Calculations on Ca3As2P in P-62m, #189 (+0.75% uniaxial strain along [0001]) with DFT (r2SCAN) (remark: without LO-TO splitting) yield a highest optical phonon frequency at Γ of 406 cm⁻¹. Calculations on Ba3Ca2Bi2O2 in P-4m2, #115 (on the lattice of Sr3Ca2Bi2O2) with hybrid DFT (HSE06) (remark: without LO-TO splitting) yield a highest optical phonon frequency at Γ of 393 cm⁻¹.